Calculated properties

tetragonal Na5Li2Hg (P4/mmm) (element: O) was studied in the filling of voids (a learned potential's choice of filling), where its oxygen atoms accommodated per host formula unit equals 2.